[r2SCAN+U] FeCrF6 (R-3): electric field gradient (EFG) Vzz at iron nuclei = -0.64 ×10²¹ V/m², EFG asymmetry (Fe) = 0.00, electric field gradient (EFG) Vzz at chromium nuclei = -0.179 ×10²¹ V/m², EFG asymmetry (Cr) = 0.00, magnitude of e²qQ/h at the Cr site = 0.651 MHz, maximum chromium nuclear quadrupole resonance (NQR) frequency = 0.325 MHz
[r²SCAN] CaCuGeO₄·H₂O (No. 14): second-order elastic constant C46 = 2.4 GPa